Simulation summary

Crystal & Symmetry & Method & Energy relative to the P1 phase [meV/atom] \\
\hline
fluorite-type SiO2 & Fm-3m, no. 225 & non-SCC DFTB (tight binding) & 1569 \\